Calculated properties

Au5CaSi2 (Immm), ε_[010] = -0.5%, uniaxial by r²SCAN+SOC → electronic density of states near the Fermi level (within about 0.2 eV) 0.300 states/eV per atom